Computed values

Formula; System; Theory; Remark; E_seg at the most favorable segregation site, relative to a substitutional site in bulk Mo (negative if bound) [eV]
In at the Σ3 (112)[1-10] symmetric tilt grain boundary in bcc Mo; one solute atom per 0.73 nm²; r2SCAN; this method missed its lab check; -0.23